Simulation summary

- ZnF₂ (zinc fluoride) (space group P3₁21): DFT (LDA) electron effective mass m* 0.50 mₑ
- AlB₂N₂P (space group P3m1): revTPSS electron effective mass m* 0.51 mₑ
- ramsdellite manganese dioxide: revTPSS (remark: doubtful) electron effective mass m* 2.36 mₑ
- Ca4IBr7 (space group Cm): TPSS electron effective mass m* 0.75 mₑ